First-principles data

compound & symmetry & case & theory & remark & TDE for any surviving defect [eV] & displacement threshold energy Ed for creating a Frenkel pair of any atom [eV] \\
\hline
silicon(IV) oxide (SiO₂) & - & recoiling O atom, α-quartz structure, PKA coordinated by 2 Si, 180-atom supercell, T = 0 K, recoil direction ~3° from [0001̄] and 45° from the direction to a bonded neighbor, impact parameter 1.2 Å to the Si atom 1.1 Å ahead & r²SCAN molecular dynamics & this method missed its lab check in oxides & 19.7 & 19.7 \\
trisilicon tetranitride (Si₃N₄) & - & recoiling N atom, prototype: β-Si₃N₄, PKA site: on 3-fold axis, CN = 3 (Si), cell: 182 atoms, T = 0 K, PKA direction: [0.03 -0.27 0.24 1], angle to PKA→bonded neighbor vector: 41°, impact parameter b = 0.9 Å for N 2.7 Å ahead & r²SCAN molecular dynamics & not checked against measurements & 16.4 & 16.4 \\
Si & Fd-3m & recoiling Si atom, bonded to 4 Si, 144-atom cell at 0 K, kicked along [-0.46 -1 -0.53], 60° from pointing at a bonded neighbour, on a line that passes 0.8 Å from the Si atom 4.4 Å ahead & r²SCAN molecular dynamics & not checked against measurements; may be too low, as the damage wasn't relaxed & 12.5 & 12.5 \\
MgO & Fm-3m & recoiling O atom, bonded to 6 Mg, 184-atom cell at 0 K, kicked along [-0.73 -0.14 -1], 37° from pointing at a bonded neighbour, on a line that passes 0.6 Å from the O atom 2.9 Å ahead & r²SCAN molecular dynamics & this method missed its lab check in oxides & 26.0 & 26.0 \\